formula & space group & functional & remark & result \\
\hline
NbHg6 & Fm-3m, No. 225 & PET-OMat-S (machine-learned potential) & - & V/N 24.3 Å^3/atom \\
ordered GeS1.4Se0.6 & P3m1, No. 156 & optB88-vdW & doubtful: it includes the strain energy of another functional's geometry & heat of formation -0.33 eV atom⁻¹ \\